- AlGaMn<sub>2</sub>Rh<sub>4</sub> (P4/mmm): r2SCAN n(Ga 4p) per atom summed over filled states 2.3, E<sub>F</sub>-referenced center of mass of the occupied Ga 4p partial DOS -3.89 eV, n(Al 3p) per atom summed over filled states 2.2, E<sub>F</sub>-referenced center of mass of the occupied Al 3p partial DOS -3.83 eV
- Ge<sub>3</sub>PdY<sub>4</sub> (Pmm2): r2SCAN n(Ge 4p) per atom summed over filled states 3.0, E<sub>F</sub>-referenced center of mass of the occupied Ge 4p partial DOS -2.53 eV
- Ag<sub>6</sub>Au<sub>12</sub>Pd (R-3): r2SCAN n(Pd 4d) per atom summed over filled states 9.5, E<sub>F</sub>-referenced center of mass of the occupied Pd 4d partial DOS -2.12 eV, n(Ag 4d) per atom summed over filled states 9.9, E<sub>F</sub>-referenced center of mass of the occupied Ag 4d partial DOS -4.60 eV, n(Au 5d) per atom summed over filled states 9.8, E<sub>F</sub>-referenced center of mass of the occupied Au 5d partial DOS -4.30 eV
- Ag<sub>2</sub>RbTaTe<sub>4</sub> (Ama2): r2SCAN+rVV10 n(Rb 4p) per atom summed over filled states 6.0, barycentre of the filled part of the Rb 4p band referenced to the valence band edge E<sub>v</sub> -11.63 eV, n(Ag 4d) per atom summed over filled states 9.8, barycentre of the filled part of the Ag 4d band referenced to the valence band edge E<sub>v</sub> -4.39 eV, n(Ta 5d) per atom summed over filled states 4.0, barycentre of the filled part of the Ta 5d band referenced to the valence band edge E<sub>v</sub> -2.52 eV
- GaInNa<sub>2</sub>O<sub>4</sub> (P2/m): r2SCAN n(In 5s) per atom summed over filled states 0.5, barycentre of the filled part of the In 5s band referenced to the valence band edge E<sub>v</sub> -4.37 eV, n(In 5p) per atom summed over filled states 0.7, barycentre of the filled part of the In 5p band referenced to the valence band edge E<sub>v</sub> -2.69 eV, n(Ga 4s) per atom summed over filled states 0.6, barycentre of the filled part of the Ga 4s band referenced to the valence band edge E<sub>v</sub> -4.93 eV
- NiNTe (P21/c): r2SCAN+rVV10 n(Te 5p) per atom summed over filled states 4.2, E<sub>F</sub>-referenced center of mass of the occupied Te 5p partial DOS -3.61 eV
- Ge<sub>2</sub>Sc<sub>6</sub>SeTe<sub>3</sub> (C2/m): r2SCAN n(Te 5s) per atom summed over filled states 1.7, E<sub>F</sub>-referenced center of mass of the occupied Te 5s partial DOS -12.39 eV, n(Te 5p) per atom summed over filled states 4.7, E<sub>F</sub>-referenced center of mass of the occupied Te 5p partial DOS -3.99 eV, n(Se 4p) per atom summed over filled states 4.8, E<sub>F</sub>-referenced center of mass of the occupied Se 4p partial DOS -4.99 eV
- YCoRuB2 (I-4m2): r2SCAN n(Y 4d) per atom summed over filled states 1.9, E<sub>F</sub>-referenced center of mass of the occupied Y 4d partial DOS -2.91 eV, n(Co 3d) per atom summed over filled states 7.9, E<sub>F</sub>-referenced center of mass of the occupied Co 3d partial DOS -1.83 eV, n(Ru 4d) per atom summed over filled states 7.3, E<sub>F</sub>-referenced center of mass of the occupied Ru 4d partial DOS -3.37 eV
- C<sub>13</sub>H<sub>9</sub>N<sub>4</sub>S<sub>3</sub> (P-1): r2SCAN+rVV10 n(C 2p) per atom summed over filled states 2.5, barycentre of the filled part of the C 2p band referenced to the valence band edge E<sub>v</sub> -6.41 eV, n(H 1s) per atom summed over filled states 0.6, barycentre of the filled part of the H 1s band referenced to the valence band edge E<sub>v</sub> -7.00 eV, n(N 2p) per atom summed over filled states 3.3, barycentre of the filled part of the N 2p band referenced to the valence band edge E<sub>v</sub> -5.34 eV
- La<sub>2</sub>Mn<sub>2</sub>Se<sub>5</sub> (Ima2): r2SCAN+rVV10 n(La 5d) per atom summed over filled states 1.7, n(La 4f) per atom summed over filled states 0.2, barycentre of the filled part of the La 4f band referenced to the valence band edge E<sub>v</sub> -2.28 eV, n(Mn 3d) per atom summed over filled states 5.3, barycentre of the filled part of the Mn 3d band referenced to the valence band edge E<sub>v</sub> -3.25 eV, n(Se 4p) per atom summed over filled states 4.8
- NbNi<sub>2</sub>Ti<sub>2</sub> (P4/mbm): r2SCAN n(Ti 3d) per atom summed over filled states 2.9, E<sub>F</sub>-referenced center of mass of the occupied Ti 3d partial DOS -2.02 eV, n(Nb 4d) per atom summed over filled states 4.4, E<sub>F</sub>-referenced center of mass of the occupied Nb 4d partial DOS -1.87 eV, n(Ni 3d) per atom summed over filled states 8.8, E<sub>F</sub>-referenced center of mass of the occupied Ni 3d partial DOS -2.51 eV
- InLa<sub>12</sub>Ru<sub>6</sub> (Im-3): r2SCAN n(La 5d) per atom summed over filled states 2.1, E<sub>F</sub>-referenced center of mass of the occupied La 5d partial DOS -1.65 eV, n(La 4f) per atom summed over filled states 0.2, E<sub>F</sub>-referenced center of mass of the occupied La 4f partial DOS -1.49 eV, n(Ru 4d) per atom summed over filled states 7.4, E<sub>F</sub>-referenced center of mass of the occupied Ru 4d partial DOS -1.96 eV